{"formula": "gas-phase protolysis SiCl(CH3)3 + CH3C(O)OH → Si(CH3)3(OC(CH3)(O)) + HCl", "xc": "transition-state theory with Eckart tunneling on ωB97M-V//ωB97X-D3(BJ)", "remark": "this method missed its lab check on rates", "log10(k_∞/k_coll) at 100 °C": -18.4, "log10(k_∞/k_coll) at 200 °C": -15.8, "log10(k_∞/k_coll) at 300 °C": -14.1, "log10(k_∞/k_coll) at 400 °C": -12.9}
{"formula": "Ga(CH3)3 + BBr3 → Ga(CH3)2Br + BBr2CH3 (gas-phase ligand exchange)", "xc": "transition-state theory with Eckart tunneling on ωB97M-V//ωB97X-D3(BJ)", "remark": "not checked against measurements", "log10(k_∞/k_coll) at 100 °C": -8.5, "log10(k_∞/k_coll) at 200 °C": -7.9, "log10(k_∞/k_coll) at 300 °C": -7.4, "log10(k_∞/k_coll) at 400 °C": -7.1}
{"formula": "protonolysis reaction Al(CH3)2F(g) + HF(g) → Al(CH3)F2(g) + CH4(g)", "xc": "transition-state theory with Eckart tunneling on ωB97M-V//ωB97X-D3(BJ)", "remark": "this method missed its lab check on rates; overstated, as the saddle lies below the reactants", "log10(k_∞/k_coll) at 100 °C": -1.2, "log10(k_∞/k_coll) at 200 °C": -1.8, "log10(k_∞/k_coll) at 300 °C": -2.2, "log10(k_∞/k_coll) at 400 °C": -2.4}
{"formula": "gas-phase exchange reaction between SiHCl3 and Si(CH3)3N(CH3)2 to form SiCl3N(CH3)2 + SiH(CH3)3", "xc": "transition-state theory with Eckart tunneling on ωB97M-V//ωB97X-D3(BJ)", "remark": "not checked against measurements", "log10(k_∞/k_coll) at 100 °C": -21.6, "log10(k_∞/k_coll) at 200 °C": -18.6, "log10(k_∞/k_coll) at 300 °C": -16.6, "log10(k_∞/k_coll) at 400 °C": -15.2}
{"formula": "the gas-phase abstraction Mo((CH3)3CN)2(N(CH3)2)2 + H → Mo((CH3)3CN)2(CH3NCH2)(N(CH3)2) + H2", "xc": "transition-state theory with Eckart tunneling on ωB97M-V//ωB97X-D3(BJ)", "remark": "not checked against measurements", "log10(k_∞/k_coll) at 100 °C": -4.0, "log10(k_∞/k_coll) at 200 °C": -3.7, "log10(k_∞/k_coll) at 300 °C": -3.5, "log10(k_∞/k_coll) at 400 °C": -3.3}
{"formula": "SiBr(CH3)3 + Al(CH3)3 → Si(CH3)4 + Al(CH3)2Br (gas-phase ligand exchange)", "xc": "transition-state theory with Eckart tunneling on ωB97M-V//ωB97X-D3(BJ)", "remark": "not checked against measurements", "log10(k_∞/k_coll) at 100 °C": -19.1, "log10(k_∞/k_coll) at 200 °C": -16.3, "log10(k_∞/k_coll) at 300 °C": -14.5, "log10(k_∞/k_coll) at 400 °C": -13.2}
{"formula": "protonolysis reaction SiBr2F2(g) + HF(g) → SiBrF3(g) + HBr(g)", "xc": "transition-state theory with Eckart tunneling on ωB97M-V//ωB97X-D3(BJ)", "remark": "this method missed its lab check on rates", "log10(k_∞/k_coll) at 100 °C": -18.4, "log10(k_∞/k_coll) at 200 °C": -15.4, "log10(k_∞/k_coll) at 300 °C": -13.4, "log10(k_∞/k_coll) at 400 °C": -11.9}
{"formula": "gas-phase addition MoO2Cl2 + SiCl(CH3)3 → MoO(Si(CH3)3(O))Cl3", "xc": "transition-state theory with Eckart tunneling on ωB97M-V//ωB97X-D3(BJ)", "remark": "not checked against measurements; may be far slower at low pressure", "log10(k_∞/k_coll) at 100 °C": -18.4, "log10(k_∞/k_coll) at 200 °C": -15.9, "log10(k_∞/k_coll) at 300 °C": -14.2, "log10(k_∞/k_coll) at 400 °C": -13.0}
{"formula": "the gas-phase oxidative addition Rh(CH2CHCH2)(CO)2 + SiHCl3 → RhH(CH2CHCH2)(SiCl3)(CO)2", "xc": "transition-state theory with Eckart tunneling on ωB97M-V//ωB97X-D3(BJ)", "remark": "this method missed its lab check on rates; overstated, as the saddle lies below the reactants; may be far slower at low pressure", "log10(k_∞/k_coll) at 100 °C": -6.1, "log10(k_∞/k_coll) at 200 °C": -6.1, "log10(k_∞/k_coll) at 300 °C": -6.1, "log10(k_∞/k_coll) at 400 °C": -6.1}
{"formula": "protonolysis reaction Ta(NH2)Cl4(g) + NH3(g) → Ta(NH2)2Cl3(g) + HCl(g)", "xc": "transition-state theory with Eckart tunneling on ωB97M-V//ωB97X-D3(BJ)", "remark": "this method missed its lab check on rates", "log10(k_∞/k_coll) at 100 °C": -10.5, "log10(k_∞/k_coll) at 200 °C": -9.2, "log10(k_∞/k_coll) at 300 °C": -8.3, "log10(k_∞/k_coll) at 400 °C": -7.6}
{"formula": "MoO2F2 + BCl3 → MoO2ClF + BCl2F (gas-phase ligand exchange)", "xc": "transition-state theory with Eckart tunneling on ωB97M-V//ωB97X-D3(BJ)", "remark": "not checked against measurements", "log10(k_∞/k_coll) at 100 °C": -6.7, "log10(k_∞/k_coll) at 200 °C": -6.4, "log10(k_∞/k_coll) at 300 °C": -6.1, "log10(k_∞/k_coll) at 400 °C": -5.9}
{"formula": "gas-phase reaction Mo(MeCp)(CO)(NO) + Si(OH)(CH3)(OSiH3)2 → MoH(OSi(CH3)(OSiH3)2)(MeCp)(CO)(NO)", "case": "second reactant: a molecular model of a silanol beside a methyl; surface modeled: a low-k organosilicate", "xc": "transition-state theory with Eckart tunneling on ωB97M-V//ωB97X-D3(BJ)", "remark": "not checked against measurements; overstated, as the saddle lies below the reactants", "log10(k_∞/k_coll) at 100 °C": -3.7, "log10(k_∞/k_coll) at 200 °C": -4.7, "log10(k_∞/k_coll) at 300 °C": -5.3, "log10(k_∞/k_coll) at 400 °C": -5.7}
{"formula": "gas-phase protolysis MoCp2Cl2 + HCOOH → Mo(HCOO)CpCl2 + CpH", "xc": "transition-state theory with Eckart tunneling on ωB97M-V//ωB97X-D3(BJ)", "remark": "this method missed its lab check on rates; needs a change of spin, so may be far slower; another path, which needs no crossing of spins, may set the rate", "log10 of the per-collision reaction probability at 100 °C for the triplet pathway in the high-pressure limit": -21.5, "log10 of the per-collision reaction probability at 200 °C for the triplet pathway in the high-pressure limit": -18.2, "log10 of the per-collision reaction probability at 300 °C for the triplet pathway in the high-pressure limit": -15.9, "log10 of the per-collision reaction probability at 400 °C for the triplet pathway in the high-pressure limit": -14.3}
{"formula": "gas-phase protolysis Cu(hfac)(vtms) + HI → Cu(vtms)I + Hhfac", "case": "Hhfac: hexafluoroacetylacetone (enol), hfac: hexafluoroacetylacetonate, vtms: vinyltrimethylsilane, SiC5H12", "xc": "transition-state theory with Eckart tunneling on ωB97M-V//ωB97X-D3(BJ)", "remark": "this method missed its lab check on rates", "log10(k_∞/k_coll) at 100 °C": -5.8, "log10(k_∞/k_coll) at 200 °C": -5.6, "log10(k_∞/k_coll) at 300 °C": -5.4, "log10(k_∞/k_coll) at 400 °C": -5.3}
{"formula": "protonolysis reaction Ta(CH3O)5(g) + HCl(g) → Ta(CH3O)4Cl(g) + CH3OH(g)", "xc": "transition-state theory with Eckart tunneling on ωB97M-V//ωB97X-D3(BJ)", "remark": "this method missed its lab check on rates; overstated, as the saddle lies below the reactants", "log10(k_∞/k_coll) at 100 °C": -1.0, "log10(k_∞/k_coll) at 200 °C": -1.8, "log10(k_∞/k_coll) at 300 °C": -2.2, "log10(k_∞/k_coll) at 400 °C": -2.6}
{"formula": "gas-phase addition of NH3 onto W((CH3)3CN)2(N(CH3)2)2, yielding the adduct W((CH3)3CNH)((CH3)3CN)(N(CH3)2)2(NH2)", "xc": "transition-state theory with Eckart tunneling on ωB97M-V//ωB97X-D3(BJ)", "remark": "not checked against measurements; may be far slower at low pressure", "log10(k_∞/k_coll) at 100 °C": -17.3, "log10(k_∞/k_coll) at 200 °C": -15.0, "log10(k_∞/k_coll) at 300 °C": -13.3, "log10(k_∞/k_coll) at 400 °C": -12.1}
{"formula": "addition channel of the gas-phase OsO4 + HI reaction leading to OsO3(OH)I", "xc": "transition-state theory with Eckart tunneling on ωB97M-V//ωB97X-D3(BJ)", "remark": "not checked against measurements; may be far slower at low pressure", "log10(k_∞/k_coll) at 100 °C": -15.8, "log10(k_∞/k_coll) at 200 °C": -13.2, "log10(k_∞/k_coll) at 300 °C": -11.4, "log10(k_∞/k_coll) at 400 °C": -10.1}
{"formula": "gas-phase ligand exchange Pt(CH3)3Cp + Al(CH3)3 → Pt(CH3)4 + Al(CH3)2Cp", "xc": "transition-state theory with Eckart tunneling on ωB97M-V//ωB97X-D3(BJ)", "remark": "not checked against measurements", "log10(k_∞/k_coll) at 100 °C": -17.6, "log10(k_∞/k_coll) at 200 °C": -13.8, "log10(k_∞/k_coll) at 300 °C": -11.9, "log10(k_∞/k_coll) at 400 °C": -11.0}
{"formula": "SnH3Cl + BH3 → SnH4 + BH2Cl (gas-phase ligand exchange)", "xc": "transition-state theory with Eckart tunneling on ωB97M-V//ωB97X-D3(BJ)", "remark": "not checked against measurements; overstated, as the saddle lies below the reactants", "log10(k_∞/k_coll) at 100 °C": -4.8, "log10(k_∞/k_coll) at 200 °C": -4.6, "log10(k_∞/k_coll) at 300 °C": -4.4, "log10(k_∞/k_coll) at 400 °C": -4.3}
{"formula": "protonolysis reaction SiHF2CH3(g) + HF(g) → SiHF3(g) + CH4(g)", "xc": "transition-state theory with Eckart tunneling on ωB97M-V//ωB97X-D3(BJ)", "remark": "this method missed its lab check on rates", "log10(k_∞/k_coll) at 100 °C": -22.4, "log10(k_∞/k_coll) at 200 °C": -18.7, "log10(k_∞/k_coll) at 300 °C": -16.2, "log10(k_∞/k_coll) at 400 °C": -14.4}
{"formula": "SiH2I2 + AlI3 → SiHI3 + AlHI2 (gas-phase ligand exchange)", "xc": "transition-state theory with Eckart tunneling on ωB97M-V//ωB97X-D3(BJ)", "remark": "not checked against measurements", "log10(k_∞/k_coll) at 100 °C": -16.7, "log10(k_∞/k_coll) at 200 °C": -14.6, "log10(k_∞/k_coll) at 300 °C": -13.3, "log10(k_∞/k_coll) at 400 °C": -12.3}